fully OH-capped Si(111) (1:1 ratio of OH to top-layer Si), etch step (*Si)3Si(OH) + HF(g) + HF(g) → (*Si)3SiF + HF(g) + H2O(g) (HF replacing OH, with a second HF as the proton's relay), 1.15 nm² surface cell
functional: HSE06-D3(BJ)//r2SCAN+rVV10 with a CCSD(T) cluster correction
remark: not checked against measurements
pre-reaction coadsorption energy of the two molecules (negative values indicate binding): -1.43 eV
reaction energy ΔEr (free reactants → free products): -0.29 eV
energy of the adsorbed products relative to the separated reactants: -1.47 eV
total desorption energy of the two gaseous products: 1.18 eV

hydroxylated (0001) surface of α-quartz SiO2 with 9.7 geminal Si-OH groups per nm², etch step (*O)2SiF2 + HF(g) + MeOH(g) → (*O)SiF3 + *OH + CH3OH(g) (HF breaking the Si-O back bond, with MeOH as the proton's relay), 1.44 nm² surface cell
functional: HSE06-D3(BJ)//r2SCAN+rVV10 with a CCSD(T) cluster correction
remark: not checked against measurements
pre-reaction coadsorption energy of the two molecules (negative values indicate binding): -1.34 eV
reaction energy ΔEr (free reactants → free products): 0.09 eV
energy of the adsorbed products relative to the separated reactants: -0.37 eV

β-Si3N4(0001) (NH2: 6.0 nm⁻², NH: 6.0 nm⁻²), etch step (*N)2(*NH)SiF + HCl(g) + NH3(g) → (*N)2SiClF···*NH2 + NH3(g) (HCl adding across the Si-N back bond (to *NH), with NH3 as the proton's relay), 1.50 nm² surface cell
functional: r2SCAN+rVV10
remark: not checked against measurements; a proton is already shared or passed in the adsorbed state
pre-reaction coadsorption energy of the two molecules (negative values indicate binding): -1.74 eV

H-terminated Ge(111) (one H per surface Ge atom), etch step (*Ge)GeH3 + HF(g) + H2O(g) → *GeH + GeH3F(g) + H2O(g) (HF breaking the last Ge-Ge back bond, with H2O as the proton's relay), 1.25 nm² surface cell
functional: rev-vdW-DF2//r2SCAN+rVV10
remark: not checked against measurements
pre-reaction coadsorption energy of the two molecules (negative values indicate binding): -0.68 eV
reaction energy ΔEr (free reactants → free products): 0.14 eV
energy of the adsorbed products relative to the separated reactants: -0.32 eV
total desorption energy of the two gaseous products: 0.46 eV